{"compound": "amorphous Ga-Zn oxide (Ga:Zn = 1:1)", "system": "O atom (bonded to 2 Ga and 2 Zn; to 1 Ga and 2 Zn without the defect; 2.93 Å from the defect) at an O vacancy (charge 0; the missing O was bonded to 3 Ga; nearest metals Ga at 1.6 Å, Ga at 1.7 Å, Ga at 2.4 Å, Zn at 3.0 Å and Zn at 3.4 Å)", "method": "r²SCAN", "remark": "not checked against measurements; a learned potential made the glass; with the core hole its sign may differ", "initial-state contribution to the O 1s binding energy shift from the average over O atoms in the defect-free film [eV]": -0.33, "initial-state O 1s core-level binding energy shift relative to the same atom in the defect-free structure [eV]": -0.02}
{"compound": "a-In–Ga–Zn–O with cation ratio In:Ga:Zn = 3:2:1", "system": "O atom (neighbours In at 2.07 Å (which has 5 O), In at 2.16 Å (5 O), In at 2.17 Å (5 O), In at 2.30 Å (5 O)), quenched structure 6, no defects", "method": "r²SCAN", "remark": "not checked against measurements; a learned potential made the glass", "initial-state contribution to the O 1s binding energy shift from the average over O atoms in the defect-free film [eV]": 0.19}
{"compound": "a-In–Ga–Zn–O with cation ratio In:Ga:Zn = 5:1:6", "system": "O atom (bonded to 4 In; 3.09 Å from the defect) at an O vacancy holding one H (charge +1; as H on metal; the missing O was bonded to 3 In; nearest metals In at 2.1 Å, In at 2.3 Å, In at 2.5 Å, Zn at 3.4 Å and In at 3.5 Å)", "method": "r²SCAN", "remark": "not checked against measurements; a learned potential made the glass; without the cell's charged background, about 0.2 eV higher per unit of positive charge; with the core hole its sign may differ", "initial-state contribution to the O 1s binding energy shift from the average over O atoms in the defect-free film [eV]": -0.04, "initial-state O 1s core-level binding energy shift relative to the same atom in the defect-free structure [eV]": 0.09}
{"compound": "amorphous In-Zn mixed oxide with a molar In-to-Zn ratio of 1:2", "system": "O atom (bonded to 2 In and 2 Zn; 2.54 Å from the defect) at an O vacancy (charge +2; the missing O was bonded to 2 In and 2 Zn; nearest metals Zn at 1.9 Å, In at 1.9 Å, Zn at 2.0 Å, In at 2.5 Å and Zn at 3.0 Å)", "method": "r²SCAN", "remark": "not checked against measurements; a learned potential made the glass; without the cell's charged background, about 0.2 eV higher per unit of positive charge; with the core hole its sign may differ", "initial-state contribution to the O 1s binding energy shift from the average over O atoms in the defect-free film [eV]": 0.52, "initial-state O 1s core-level binding energy shift relative to the same atom in the defect-free structure [eV]": 0.21}
{"compound": "amorphous Ga-Zn mixed oxide with a molar Ga-to-Zn ratio of 5:1", "system": "O atom (bonded to 3 Ga and 1 Zn; 2.39 Å from the defect) at an O vacancy (charge 0; the missing O was bonded to 3 Ga; nearest metals Ga at 1.5 Å, Ga at 1.6 Å, Ga at 2.8 Å, Ga at 3.1 Å and Ga at 3.7 Å)", "method": "r²SCAN", "remark": "not checked against measurements; a learned potential made the glass; with the core hole its sign may differ", "initial-state contribution to the O 1s binding energy shift from the average over O atoms in the defect-free film [eV]": 0.17, "initial-state O 1s core-level binding energy shift relative to the same atom in the defect-free structure [eV]": 0.24}
{"compound": "amorphous In-Ga-Zn oxide (In:Ga:Zn = 2:3:1)", "system": "O atom (bonded to 3 In; 3.52 Å from the defect) at an O vacancy (charge 0; the missing O was bonded to 2 In and 2 Ga; nearest metals Ga at 1.6 Å, In at 1.8 Å, In at 2.5 Å, Ga at 2.8 Å and Zn at 2.9 Å)", "method": "r²SCAN", "remark": "not checked against measurements; a learned potential made the glass; with the core hole its sign may differ", "initial-state contribution to the O 1s binding energy shift from the average over O atoms in the defect-free film [eV]": -0.16, "initial-state O 1s core-level binding energy shift relative to the same atom in the defect-free structure [eV]": 0.38}
{"compound": "amorphous In-Ga oxide (In:Ga = 1:2)", "system": "O atom (bonded to 3 Ga; 2.76 Å from the defect) at an O vacancy holding one H (charge -1; as H on metal; the missing O was bonded to 3 Ga; nearest metals Ga at 1.9 Å, Ga at 2.1 Å, Ga at 2.4 Å, Ga at 2.7 Å and Ga at 3.4 Å)", "method": "r²SCAN", "remark": "not checked against measurements; a learned potential made the glass; it may ionize in a larger cell; metals trap two of the electrons, and in HSE06 such forms are almost never as stable as charge +1; without the cell's charged background, about 0.2 eV higher per unit of positive charge; with the core hole its sign may differ", "initial-state contribution to the O 1s binding energy shift from the average over O atoms in the defect-free film [eV]": 0.32, "initial-state O 1s core-level binding energy shift relative to the same atom in the defect-free structure [eV]": -0.01}
{"compound": "InGaZnO4 quenched into the amorphous state at 3 K ps⁻¹", "system": "O atom (bonded to 2 In and 1 Ga; 2.89 Å from the defect) at an O vacancy holding one H (charge +1; as H on metal; the missing O was bonded to 2 In and 2 Zn; nearest metals Zn at 1.9 Å, In at 2.0 Å, Zn at 2.3 Å, In at 2.4 Å and Ga at 3.4 Å)", "method": "r²SCAN", "remark": "not checked against measurements; a learned potential made the glass; without the cell's charged background, about 0.2 eV higher per unit of positive charge; with the core hole its sign may differ", "initial-state contribution to the O 1s binding energy shift from the average over O atoms in the defect-free film [eV]": -0.14, "initial-state O 1s core-level binding energy shift relative to the same atom in the defect-free structure [eV]": 0.08}
{"compound": "a-In–Ga–Zn–O with cation ratio In:Ga:Zn = 3:1:1", "system": "O atom (bonded to 3 In and 1 Ga; 3.98 Å from the defect) at interstitial H (charge +1; as a hydroxyl; nearest metals Zn at 2.4 Å, Zn at 2.4 Å, In at 2.7 Å, In at 2.9 Å and Ga at 3.0 Å)", "method": "r²SCAN", "remark": "not checked against measurements; a learned potential made the glass; without the cell's charged background, about 0.2 eV higher per unit of positive charge; with the core hole its sign may differ", "initial-state contribution to the O 1s binding energy shift from the average over O atoms in the defect-free film [eV]": 0.60, "initial-state O 1s core-level binding energy shift relative to the same atom in the defect-free structure [eV]": 0.05}
{"compound": "a-In–Ga–Zn–O with cation ratio In:Ga:Zn = 1:3:6", "system": "O atom (bonded to 1 Ga and 3 Zn; 3.25 Å from the defect) at an O vacancy (charge 0; the missing O was bonded to 2 Ga and 2 Zn; nearest metals Ga at 1.5 Å, Zn at 1.6 Å, Zn at 2.3 Å, Ga at 2.7 Å and Ga at 3.5 Å)", "method": "r²SCAN", "remark": "not checked against measurements; a learned potential made the glass; with the core hole its sign may differ", "initial-state contribution to the O 1s binding energy shift from the average over O atoms in the defect-free film [eV]": 0.06, "initial-state O 1s core-level binding energy shift relative to the same atom in the defect-free structure [eV]": -0.04}
{"compound": "amorphous In-Ga-Zn oxide (In:Ga:Zn = 10:1:1)", "system": "O atom (bonded to 2 In and 1 Ga; 2.91 Å from the defect) at an O vacancy holding one H (charge -1; as H on metal; the missing O was bonded to 3 In; nearest metals In at 1.8 Å, In at 2.2 Å, In at 2.2 Å, In at 2.9 Å and In at 3.6 Å)", "method": "r²SCAN", "remark": "not checked against measurements; a learned potential made the glass; it may ionize in a larger cell; metals trap two of the electrons, and in HSE06 such forms are almost never as stable as charge +1; without the cell's charged background, about 0.2 eV higher per unit of positive charge; with the core hole its sign may differ", "initial-state contribution to the O 1s binding energy shift from the average over O atoms in the defect-free film [eV]": 0.32, "initial-state O 1s core-level binding energy shift relative to the same atom in the defect-free structure [eV]": -0.04}
{"compound": "amorphous In-Zn mixed oxide with a molar In-to-Zn ratio of 1:3", "system": "O atom (bonded to 2 In and 2 Zn; 3.88 Å from the defect) at interstitial H (charge -1; as a hydroxyl; nearest metals Zn at 2.4 Å, Zn at 2.4 Å, Zn at 2.7 Å, Zn at 2.8 Å and Zn at 2.9 Å)", "method": "r²SCAN", "remark": "not checked against measurements; a learned potential made the glass; it may ionize in a larger cell; metals trap two of the electrons, and in HSE06 such forms are almost never as stable as charge +1; includes a lasting rearrangement of the glass; without the cell's charged background, about 0.2 eV higher per unit of positive charge; with the core hole its sign may differ", "initial-state contribution to the O 1s binding energy shift from the average over O atoms in the defect-free film [eV]": 0.66, "initial-state O 1s core-level binding energy shift relative to the same atom in the defect-free structure [eV]": 0.13}